Compound, Symmetry, Functional, VB1–VB2 splitting [eV]
tetragonal Li2BeI4, #121, r2SCAN+rVV10, 0.00